Compound & Case & Theory & Remark & Result \\
\hline
near-interface Si dangling-bond defect backed by one Si and two O in SiO$_{2}$ on Si(001) (model 2) & 0.9 Å into the amorphous SiO2 from interface 1, total charge 0, reaction: Si-Cl + H2O → Si-OH + HCl & HSE06 & one path at one site in one model; not checked against measurements & energy barrier from the initial state to the transition state 1.45 eV; barrier height for the reverse reaction 1.66 eV; E$_{FS}$ − E$_{IS}$ -0.21 eV \\
regular Ge-Ge bond near the GeO$_{2}$/Ge(001) interface (model 2) & 0.0 Å into the Ge from interface 1, total charge 0, reaction: Ge-Ge + H2 → Ge-H + H-Ge & r2SCAN & one path at one site in one model; not checked against measurements & energy barrier from the initial state to the transition state 2.13 eV; barrier height for the reverse reaction 1.59 eV; E$_{FS}$ − E$_{IS}$ 0.54 eV \\
an O vacancy near the interface of nitrided SiO2 on the polar faces of 4H-SiC & 2.3 Å into the amorphous SiO2 from interface 1, the Si face, (0001), of 4H-SiC against nitrided SiO2, total charge +1, reaction: Si-H-Si → Si-Si + H on a nearby anion & r2SCAN & one path at one site in one model; a higher saddle may be missing; not checked against measurements & energy barrier from the initial state to the transition state 2.82 eV \\
Si dangling bond back-bonded to three Si atoms near the HfSiO$_{4}$/Si(001) interface & 0.5 Å into the Si from interface 2, the lower (001) face of Si against HfSiO4, total charge 0, reaction: Si• + HF → Si-F + H & HISS & one path at one site in one model; the released atom ends up bonded, not free; not checked against measurements & energy barrier from the initial state to the transition state 1.65 eV; barrier height for the reverse reaction 1.83 eV; E$_{FS}$ − E$_{IS}$ -0.19 eV \\